At the a collision-limit estimate on r2SCAN-D4//PBE0-D3(BJ) level, the gas-phase reaction MoCl2 → MoCl + Cl (remark: not checked against measurements) shows an upper limit of log10 k∞ (k∞ in s⁻¹) at 200 °C of -26.9, an upper limit of log10 k∞ (k∞ in s⁻¹) at 300 °C of -19.5 and an upper limit of log10 k∞ (k∞ in s⁻¹) at 400 °C of -14.3.
According to PBEsol ΔSCF on r2SCAN+rVV10 geometries, a surface Ti atom (bonded to 5 N, and to O of the adsorbate; 0.1 Å below the adsorbate-free surface's top heavy atom; one of 4 alike) beside intact adsorbed Hf(OMe)4 on clean (100) surface of TiN (θ = 0.86 nm⁻²) (remark: its lab check passed, but had no case like this) has a Ti 2p3/2 core-level shift with respect to the substrate line of 0.06 eV.
At the harmonic transition-state theory on r2SCAN+rVV10//rev-vdW-DF2 level, the reaction Ta(CH3O)(NH3)* → Ta(CH3OH)(NH2)* on N-terminated ε-TaN(10-11) (remark: the same calculation in rev-vdW-DF2 missed its lab check on barriers) shows a log10(k<sub>f</sub>/s⁻¹) at 200 °C of 0.8, a log10(k<sub>f</sub>/s⁻¹) at 300 °C of 2.8, a log10(k<sub>f</sub>/s⁻¹) at 400 °C of 4.2 and a base-10 logarithm of the reverse reaction rate constant in s⁻¹ at 300 °C of 8.5.
According to DFT-HSE06, Cl on C's site next to interstitial H in 4H-SiC (space group P63mc) (4H polytype, charge -1, spin 1/2, on the hexagonal site of C, about C1 symmetry) has a total carbon spin population of 0.32 electrons, a total chlorine spin population of 0.02 electrons, a total hydrogen spin population of 0.00 electrons and a total silicon spin population of 0.67 electrons.
At the transition-state theory on rev-vdW-DF2//r2SCAN+rVV10 level, the reaction O-[C4H12NSi]* + TiCl4 → O-TiCl3* + [C4H12NSi]Cl* at a full inhibitor layer of bis(dimethylamino)dimethylsilane (bound by SiMe2(NMe2)2 + H* → SiC4H12N* + C2H7N; 2.0 per nm²), less one molecule per cell, on amorphous TiO2 with 4.1 OH per nm² (1.46 nm² cell, gas at 10 Pa) (remark: not checked against measurements; one patch of a glass that a learned potential made; the product can fall back, so it assumes a further step that takes 1 s; with estimated vibrations) shows a common logarithm of the net per-site reaction rate in s⁻¹ at 150 °C, competition from other reactions ignored of -5.2, a common logarithm of the net per-site reaction rate in s⁻¹ at 250 °C, competition from other reactions ignored of -6.7 and a common logarithm of the net per-site reaction rate in s⁻¹ at 350 °C, competition from other reactions ignored of -7.7.
At the transition-state theory on ωB97M-V//r2SCAN+rVV10 level, the reaction O-H* + Hf(NEtMe)4 → O-Hf(NEtMe)3* + HNEtMe (first ligand exchange) on monoclinic HfO<sub>2</sub>(-111) with hydroxyl coverages of 2.3 OH/nm² (terminal) and 2.3 OH/nm² (bridging) (A = 1.31 nm² per surface cell) (remark: r2SCAN+rVV10 missed its lab check on barriers; a lower path may exist) shows a log10(k/s⁻¹) from the adsorbed state at 100 °C of 10.1, a log10(k/s⁻¹) from the adsorbed state at 200 °C of 10.6, a log10(k/s⁻¹) from the adsorbed state at 300 °C of 11.0 and a log10(k/s⁻¹) from the adsorbed state at 400 °C of 11.3.
At the DFT-HSE06 level, V<sub>O</sub>-mediated N<sub>O</sub> diffusion in cubic Sc<sub>2</sub>O<sub>3</sub> (space group Ia-3, #206) (path: the lowest for long-range travel, charge +1) (remark: a rival form or path lies close; not checked against measurements) shows a lowest principal value of the elastic dipole difference, saddle point minus orientation-averaged ground state (positive = expansive) of -0.3 eV, an intermediate principal value of the saddle-point elastic dipole tensor relative to the orientation-averaged ground state (positive = expansive) of 4.0 eV and a highest principal value of the activation elastic dipole tensor (saddle point minus orientation-averaged ground state, positive for expansion) of 10.8 eV.
According to r2SCAN ΔSCF on r2SCAN+rVV10 geometries, a C atom (in C4F6; bonded to 2 C and F) of reacted hexafluorobutadiene (inserted into a surface Si-O bond) on dried non-crystalline SiO<sub>2</sub> with strained, surface-exposed Si and free OH at an areal density of 1.4 nm⁻² (θ = 0.69 nm⁻²) (remark: its lab check passed, but had no case like this; one small patch, and a learned potential made the glass; the surface is metastable, as it has a lower form; other products may be lower) has a C 1s binding energy (referenced to the vacuum level of the adsorbate-free surface, calibrated to one measured line) of 293.35 eV.
According to PBE0-D3(BJ), gaseous BMe2(tBu) has a r<sub>min</sub>(B–C), centre to ligand of 1.569 Å, a longest boron-carbon distance from centre to ligand of 1.590 Å, a q<sub>IAO</sub> of the central B of 0.38 e and a q<sub>Bader</sub>(B), central atom of 1.98 e.
According to transition-state theory on optB88-vdW//r2SCAN+rVV10, bis(ethylcyclopentadienyl)ruthenium adsorbed on NH<sub>2</sub>/NH-terminated amorphous Si<sub>3</sub>N<sub>4</sub> (4.3 NH<sub>2</sub>/nm², 4.3 NH/nm²) (cell footprint 1.16 nm², gas pressure set to 10 Pa) (remark: not checked against measurements; crowded by its periodic images; one patch of a glass that a learned potential made; the slab has a lower form) has a log10 of the equilibrium fractional coverage by the intact molecule at 250 °C, ignoring reactions of -4.1.
According to ωB97M-V/SMD//B3LYP-D4, the first transition state in GaSb hydrolysis in liquid water, modeled as Ga-Sb bond breaking in the Ga(OH)<sub>2</sub>(H<sub>2</sub>O)-SbH<sub>2</sub> cluster (3 further explicit waters, in pure water, hydrolysis; at this point: H transfer) has a Wiberg bond index of the Ga–Sb bond to the leaving group of 0.78, an intrinsic atomic orbital partial charge on the central gallium atom of 1.09 e and an IAO charge on the leaving Sb of 0.38 e.
At the LAK level, LaNi<sub>2</sub>In (space group Pmma, #51) (r2SCAN-relaxed structure, b < a < c) shows an average Fermi velocity of 4.60 ×10⁵ m/s.
According to r2SCAN+rVV10, polar orthorhombic (Pca21) HfO2 with Ni on 9.38% of the cation sites and compensating vacancies on 4.69% of the O sites (stress-free, one quasi-random Hf29Ni3O61 cell, uniform polarization reversal through the tetragonal structure) (remark: this method missed its lab check; probably an upper bound; an electronic state is unsure; real films switch at far lower fields) has an intrinsic switching field from the maximum slope of the energy path, forward of 11.3 MV/cm and an intrinsic coercive field from the maximum slope of the switching path, backward of 7.1 MV/cm.
According to r2SCAN+rVV10, the reaction B-N + H2O → B-OH + H-N of one molecule with one B-N bond in amorphous SiBCN with 8% H (modelled as Si28B24N54C8H10) (at one 1.43 Å bond picked as typical, with the attacked B bonded to 3 N, and the leaving N to 3 B at angles of 111° and 123° to the bond) (remark: this method missed its lab check on reaction energies; the glass is a bond-switching model; this glass's gap and easiest reactions may be those of defects; the attacked bond doesn't fully break) has a ΔE<sub>rxn</sub> (vs. free molecule + empty glass, negative = favourable) of 0.23 eV.
According to ωB97M-V//r2SCAN+rVV10, the SiH<sub>4</sub>/Si<sub>0.5</sub>Ge<sub>0.5</sub>(100) adsorption system, clean p(2×2) substrate with buckled dimers (adsorbed without dissociation, 0.82/nm²) (remark: the same calculation in r2SCAN+rVV10 missed its lab check; one random arrangement of the alloy) has an adsorption energy, defined as E(adsorbate/surface) − E(surface) − E(free adsorbate) of -0.54 eV.
At the DFT-r2SCAN level, a Si dangling bond (backed by three Si, a centre of the Pb family) near the interface of Si<sub>2</sub>N<sub>2</sub>O layer on Si(001) (0.8 Å into the Si from interface 1, total charge 0, reaction: Si-H → H in one of that atom's back bonds) (remark: one path at one site in one model; the products have a lower arrangement; the same calculation in HSE06 missed its lab check) shows a back-reaction barrier, E<sub>b</sub>,rev of 0.03 eV and a total-energy change from initial to final state of 1.64 eV.
According to r2SCAN+rVV10, Nb adatom on freestanding h-BN monolayer with one B vacancy and 3 O substituents on its rim (at the saddle point for penetration through the sheet) has a nearest-neighbor Nb–N distance of 2.35 Å and a structural deformation energy of the sheet of 7.61 eV.
At the r2SCAN with a full core hole level, an O atom (neighbours In at 2.15 Å (which has 6 O), In at 2.19 Å (6 O), In at 2.36 Å (6 O), Zn at 2.39 Å (5 O)) in amorphous 1:1:4 indium-gallium-zinc oxide (undefected host, quenched structure no. 4, broadening width 1 eV, energies corrected to reproduce the experimental peak in ZnO) (remark: not checked against measurements; a learned potential made the glass) shows an O K-edge peak absorption cross section (single peak) of 1.31 Mb.
At the optB86b-vdW level, a bilayer of WSSe (S-W-Se from the bottom) on MoSSe (S-Mo-Se from the bottom) sliding from AbA BaB to AbA CbC stacking (sites lettered from the bottom, anions in capitals, strained to a common lattice) (remark: not checked against measurements) shows a lattice parameter a of 3.229 Å, a change in the electrostatic potential rise from the vacuum below to the vacuum above of -17.1 mV and a half the magnitude of the change in 2D out-of-plane polarization on switching of 0.076 pC/m.
According to r2SCAN+rVV10//rev-vdW-DF2, cyclo[CH<sub>2</sub>CH<sub>2</sub>CHCHCH]* → CpH* + H* on Si-terminated NbSi<sub>2</sub>(10-12) (remark: the same calculation in rev-vdW-DF2 missed its lab check; the surface itself rearranges; the barrier may be far too high, as the path may not begin at the reactant's lowest pose) has a reaction barrier measured from the adsorbed reactant of 1.40 eV.
According to DFT-HSE06, an N DB with two Al back bonds and one Ga back bond near the Si<sub>3</sub>N<sub>4</sub>/Al<sub>0.25</sub>Ga<sub>0.75</sub>N interfaces on the polar faces (depth 1.0 Å in the Al<sub>0.25</sub>Ga<sub>0.75</sub>N, N-polar (000-1) face against Si<sub>3</sub>N<sub>4</sub>, interface 2) (remark: one site in one model; this method failed its lab check on Si and SiC) has a vertical charge transition level above the Al<sub>0.25</sub>Ga<sub>0.75</sub>N VBM (charge 0 → -1) of 2.22 eV, a Franck-Condon relaxation energy in charge state -1 after the vertical transition from 0 of 0.78 eV, a vertical charge transition level above the Al<sub>0.25</sub>Ga<sub>0.75</sub>N VBM (charge -1 → 0) of 0.82 eV, a Franck-Condon relaxation energy in charge state 0 after the vertical transition from -1 of 0.62 eV and a ΔQ (0/-1) of 1.7 amu^½ Å.
At the transition-state theory on HSE06-D3(BJ)//r2SCAN+rVV10 level, the reaction C4H10O3P* + H* → C4H10 + HO3P* at a full inhibitor layer of butylphosphonic acid (bound by BuPO3H2 + OH* → PC4H10O3* + H2O; 5.4 per nm²) on amorphous Al<sub>2</sub>O<sub>3</sub> with 7.2 OH per 100 Å² of surface (A = 1.11 nm² per cell) (remark: r2SCAN+rVV10 missed its lab check on layers' densities and losses; a higher saddle may lie on the way; one patch of a glass that a learned potential made; other bonds change too; the slab has a lower form; with estimated vibrations) shows a log10(k<sub>f</sub>/s⁻¹) at 250 °C of -20.5.
At the DFT-HSE06 level, B2 HfRu (relaxed using the r2SCAN functional) shows a ballistic-limit conductance per cross-sectional area, current crossing the (001) plane of 0.280 ×10¹⁵ S/m², a ballistic-limit conductance per cross-sectional area, current crossing the (110) plane of 0.277 ×10¹⁵ S/m² and a ballistic-limit conductance per cross-sectional area, current crossing the (111) plane of 0.276 ×10¹⁵ S/m².
According to RPBE//rev-vdW-DF2, the reaction 10/3 RhAl(s) + [RhCl(CO)2]2(g) → 4/3 Al2O3(s) + 16/3 Rh(s) + 4 C(s) + 1/3 [AlCl3]2(g) (remark: this method missed its lab check, putting depositions too far uphill) has a ΔE<sub>rxn</sub> (electronic) of -6.55 eV, a thermodynamic driving force as ΔG of reaction at 200 °C, each gas at 1 bar of -4.99 eV, a thermodynamic driving force as ΔG of reaction at 300 °C, each gas at 1 bar of -4.68 eV and a thermodynamic driving force as ΔG of reaction at 400 °C, each gas at 1 bar of -4.37 eV.
According to PBE0-D3(BJ)//ωB97X-D3(BJ), WF<sub>6</sub> + TiCl<sub>4</sub> → WClF<sub>5</sub> + TiCl<sub>3</sub>F (gas-phase ligand exchange) (remark: not checked against measurements) has an enthalpy of reaction at 298 K of 12.9 kJ/mol.
According to transition-state theory with Eckart tunneling on PBE0-D3(BJ)//ωB97X-D3(BJ), the gas-phase ligand exchange IrCp(CO)2 + AlH3 → IrH(CO)2 + AlH2Cp (remark: not checked against measurements; in ωB97M-V at 300 °C it's limited by the products' separation, so only an upper bound; one step's saddle wasn't found in DFT) has a log10(k<sub>∞</sub>/cm³ molecule⁻¹ s⁻¹) at 100 °C of -22.5, a log10(k<sub>∞</sub>/cm³ molecule⁻¹ s⁻¹) at 200 °C of -19.2, a log10(k<sub>∞</sub>/cm³ molecule⁻¹ s⁻¹) at 300 °C of -17.2 and a log10(k<sub>∞</sub>/cm³ molecule⁻¹ s⁻¹) at 400 °C of -16.3.
At the HSE06-D3(BJ) on r2SCAN+rVV10 geometries level, one O2 molecule on free-standing monolayer h-BN with a six-atom hole (one ring) whose 6 rim atoms each carry one H (at the transition state for passing through) (remark: the molecule can also react with the sheet) shows a total spin moment M<sub>s</sub> of 2 Bohr magnetons and a calculated band gap at Γ for a periodic sheet of 72 atoms of 2.21 eV.
At the PBE0-D3(BJ)//ωB97X-D3(BJ) level, the vapor-phase elimination of atomic F from BrF<sub>5</sub> to give BrF<sub>4</sub> (remark: not checked against measurements) shows a bond dissociation energy (BDE) at 0 K of 2.26 eV.
According to PBE0-D3(BJ)/SMD//B3LYP-D4, the oxidation of the Si–H bond in the silicon cluster model Si(SiH<sub>3</sub>)<sub>3</sub>–H by peracetic acid in water (3 additional explicit water molecules, 1 M etchant, single-step oxidation) (remark: this method missed its lab check) has a free energy of the pre-reaction complex with respect to the isolated reactants at 25 °C of 22.2 kJ/mol, a free energy barrier from the separated reactants at 25 °C for forming Si–O and H–O bonds and breaking Si–H and O–O bonds with transfer of 2 H of 113.6 kJ/mol and a G(product complex) − G(separated reactants) at 25 °C of -380.0 kJ/mol.
According to HSE06 on r2SCAN geometries, an O atom (bonded to 1 In and 3 Zn; 3.88 Å from the defect) at interstitial H (charge +1; as a hydroxyl; nearest metals Ga at 2.3 Å, Ga at 2.5 Å, Zn at 2.7 Å, Ga at 3.3 Å and In at 3.3 Å) in amorphous 2:1:2 indium-gallium-zinc oxide (remark: such values missed their lab check; a learned potential made the glass; includes a lasting rearrangement of the glass) has a ¹⁷O QCC (C_Q) of -1.69 MHz.
According to transition-state theory on ωB97M-V//r2SCAN+rVV10, the reaction O-H* + Hf(MeCp)2Me2 → O-Hf(MeCp)2Me* + CH4 (Hf(MeCp)2Me2 = dimethylbis(methylcyclopentadienyl)hafnium) on amorphous WO<sub>3</sub> with 4.1 OH/nm² (model of the native oxide on W) (cell footprint 1.46 nm², gas pressure set to 10 Pa) (remark: not checked against measurements; one patch of a glass that a learned potential made) has a k<sub>B</sub> T² d ln k<sub>des</sub>/dT for the gaseous product at 250 °C of 0.07 eV and a log10 of the rate coefficient for desorption of the gaseous product in s⁻¹ at 250 °C of 12.6.
According to PBE0-D3(BJ)//ωB97X-D3(BJ), the gas-phase dissociative ionization e⁻ + In(MeCp)Me → In(MeCp) + CH3⁺ + 2 e⁻ (remark: not checked against measurements) has a thermochemical threshold E<sub>th</sub>(0 K) of 10.26 eV.